* monoclinic Mo2 W5 [C2/m]: PBEsol shortest distance between two atoms 2.722 Å